DFT results

Ir3Co (space group I4/mmm, #139), +2% axial strain in the [001] direction / LDA / average DOS within approximately ±0.2 eV of the Fermi level 1.230 states/eV per atom / mean magnitude of the group velocity on the Fermi surface 4.272 10⁵ m/s / largest on-site spin moment 0.000 μB / degree of spin polarisation around E_F -1.15 %
beta-cristobalite SiO2 (space group I-42d, #122), ε_biax = -1.2% in the (100) plane / r2SCAN / energy relative to the unstrained structure 1.910 meV per atom / average in-plane stress (σ_xx + σ_yy)/2 (tensile > 0) -1.236 GPa
Ru2NiAl3 (space group P4/mmm), -0.8% uniaxial strain along [001] / r2SCAN / cell volume per atom 12.8 Å³ per atom
BaAl2Ti2O8 (space group P-3) / PBEsol / E_form -3.12 eV atom⁻¹
RuAg2Cu3 (space group P3m1, #156) / r2SCAN / a-axis lattice constant 2.707 Å / cell length c 13.25 Å / crystal density 10.03 g/cm3 / mean nearest-neighbour distance 2.611 Å
LaYO3 (space group Imma, #74) / DD-r2SCANH / calculated VBM–CBM gap 6.08 eV
Cu4Hg2SnGeO8 (space group Amm2, #38) / PBEsol / cell volume per atom 13.2 Å³ per atom
In3GaP3Bi (space group Cm, #8) / PET-OMAD-S (machine-learned potential) / wavenumber of the lowest-lying optical phonon at the Brillouin zone centre (negative if imaginary) 25.57 cm⁻¹